DFT results

When randomly placed Y atoms on Al sites in Al2Y [Fd-3m] (5.9 per 100 lattice sites, or 9% of the Al sites) is calculated with DFT (PBEsol), the typical nearest-neighbor distance d(Y–Y) is 3.33 angstrom, the typical nearest-neighbor distance from Y to Al is 3.20 angstrom and the typical nearest-neighbor distance d(Al–Al) is 2.72 angstrom.